HSE gives Lu$_2$CaTe$_4$ [#10] a calculated band gap of 1.30 eV.